Crystal  Symmetry  Theory  K0 [GPa]
MoSeTe  P-6m2  PBE+D3(BJ)  53
HfAs  Fm-3m  PET-OMat-S (machine-learned potential)  125